First-principles data

the gas-phase addition VOCl3 + CH3OH → V(CH3O)(OH)Cl3 by ωB97X-D3(BJ) -> Hirshfeld charge on the V in the first reactant 0.45 e, H-O distance (reacting bond in the second reactant) 0.96 Å, H-O Mayer bond order (reacting bond in the second reactant) 0.98